DFT results

| crystal | system | theory | remark | segregation energy from a substitutional site in bulk CuAl2 (negative if bound) (most stable site) [eV] |
|---|---|---|---|---|
| S replacing Al at the Σ5 (310) symmetric tilt boundary about [001] in the θ phase CuAl$_2$ | one impurity atom per 0.91 nm² | r2SCAN | not checked against measurements | -1.02 |